{"formula": "Co6PdPtNi", "sg": "Cm, monoclinic", "xc": "PET-OMat-S (machine-learned potential)", "transverse acoustic velocity vT in polycrystalline form [km s⁻¹]": 2.779, "Debye temperature ΘD from the average sound velocity [K]": 402.9}
{"formula": "RbKMn2Cl6", "sg": "Cmmm", "xc": "PET-OMat-S (machine-learned potential)", "transverse acoustic velocity vT in polycrystalline form [km s⁻¹]": 2.311, "Debye temperature ΘD from the average sound velocity [K]": 259.5}
{"formula": "Fr3Y2LuS6", "sg": "C2/m, monoclinic", "xc": "PET-MAD-S 1.6+D3(BJ) (machine-learned potential)", "transverse acoustic velocity vT in polycrystalline form [km s⁻¹]": 2.105, "Debye temperature ΘD from the average sound velocity [K]": 226.0}
{"formula": "RuZn4Cd2", "sg": "I4/mmm, tetragonal", "xc": "PET-OMat-S (machine-learned potential)", "transverse acoustic velocity vT in polycrystalline form [km s⁻¹]": 2.315, "Debye temperature ΘD from the average sound velocity [K]": 296.9}